DFT results

ScHf3Al12 in P4mm, -3% uniaxial strain along [001] by PBE => volume 17.0 Å³/atom
Ni2BiSb in P-6m2 by SevenNet-0 (machine-learned potential) => bulk modulus 104 GPa
orthorhombic WGeSi in Cmmm, biaxially strained by -1.2% in the (001) plane by PBE => longest distance from Si to its first shell of neighbours 2.706 Å, strain normal to the (001) plane 0.428 %
rhombohedral ordered SnTe0.75Se0.25 in R3m, at the lattice parameters of Ge4Te3Se by PBEsol => mean distance to the nearest neighbour 2.937 Å, mean distance from the Sn site to its 6 nearest neighbours 2.937 Å
hexagonal Co2Zn9Ca in P6/mmm by PET-OMat-S (machine-learned potential) (remark: doubtful: it relaxed to a cell whose proportions differ from the given one's by over 8%) => lowest optical phonon at the zone centre (negative if imaginary) 27.24 cm⁻¹
monoclinic PdIrTi2Si4 in Pm, under uniaxial strain of -0.75% in the [010] direction by PET-OMat-S (machine-learned potential) => volume 14.7 Å³/atom
hexagonal Ca4RbAsO3 in P-6m2, at the lattice parameters of KCa4AsO3 by r2SCAN => mean distance to the nearest neighbour 2.379 Å, mean distance from the Rb site to its 12 nearest neighbours 3.147 Å
rhombohedral lanthanum zinc titanate in R-3, biaxially strained by -2% in the (0001) plane by LDA => hole mass (harmonic mean over directions) 0.819 m_e
Mg3Se2S in Cmc21, +0.5% biaxial strain in the (010) plane by HSE06@PBE => calculated band gap 3.80 eV
tetragonal Ni2MnCoFe4 in P4/mmm by MACE-MPA-0 (machine-learned potential) => elastic constant C11 293.5 GPa, elastic constant C12 27.01 GPa, elastic constant C13 143.0 GPa, elastic constant C33 171.5 GPa, elastic constant C44 129.4 GPa
monoclinic TiZrHf2Si4 in Pm, (010) in-plane biaxial strain of +1.6%, no out-of-plane cell relaxation by RPBE => density of states within about 0.2 eV of the Fermi level 0.281 states/eV per atom
GeSi3O8 in C2 by LAK (remark: doubtful: it includes the strain energy of another functional's geometry) => formation energy -2.75 eV/atom
rhombohedral Ga3In4P2As5 in R3m by MACE-MPA-0 (machine-learned potential) => shear modulus (Hill average) 24.36 GPa, Young's modulus (Hill average) 63.75 GPa, elastic constant C11 92.84 GPa, elastic constant C12 38.71 GPa, elastic constant C13 31.90 GPa, elastic constant C33 108.6 GPa
rhombohedral BiAgPI in R3m by r2SCAN+D4 => formation energy -0.14 eV/atom
tetragonal AlIn6P7 in I-4m2 by LDA => hole mass (harmonic mean over directions) 0.159 m_e
delta-Pd2Al3 in P-3m1 by r2SCAN => density of states within about 0.2 eV of the Fermi level 0.214 states/eV per atom
orthorhombic Ag2La in Imma, at the lattice parameters of LaZn2 by r2SCAN => mean distance to the nearest neighbour 2.811 Å, mean distance from the Ag site to its 4 nearest neighbours 2.701 Å
orthorhombic InGaAsSb in Pmm2, [100], [010] shear strain component = +4.5% by vdW-DF-C09 => calculated band gap 0.00 eV
rhombohedral Sc3PrB4O12 in R32 by PBEsol => density 3.871 g/cm³, mean distance to the nearest neighbour 1.535 Å, lattice constant a 9.803 Å, lattice constant c 7.901 Å, mean distance from the Pr site to its 6 nearest neighbours 2.430 Å
hexagonal InAuTe2 in P-6m2, under an applied pressure of 2 GPa by LDA => lattice constant a 4.577 Å, lattice constant c 20.46 Å, density 7.609 g/cm³, mean distance to the nearest neighbour 2.728 Å
orthorhombic NiZrSi2 in Pmn2_1, biaxially strained by -0.5% in the (001) plane by PBEsol => lattice constant a 3.829 Å, lattice constant b 5.616 Å, lattice constant c 5.200 Å, density 6.121 g/cm³, mean distance to the nearest neighbour 2.437 Å, shortest distance from Zr to its first shell of neighbours 2.697 Å
tetragonal ZnLu6GeC2 in P4/mmm by PBEsol => density 9.994 g/cm³, mean distance to the nearest neighbour 2.512 Å, lattice constant a 4.646 Å, lattice constant c 9.330 Å, mean distance from the Ge site to its 12 nearest neighbours 3.305 Å
gamma-indium monoselenide in R3m, under uniaxial strain of +3% in the [0001] direction by PET-OMat-S+D3(BJ) (machine-learned potential) => energy relative to the unstrained cell 2.034 meV/atom, uniaxial stress, positive in tension 0.695 GPa
monoclinic ordered In0.5Al0.5P in Cm by GW (G₀W₀@PBE) => calculated band gap 2.31 eV [experiment: In0.5Al0.5P (alloy, F-43m): smallest direct gap 2.61 eV (film, 6e+17 carriers per cm³, p-type cladding layer in laser structure, photoreflectance)]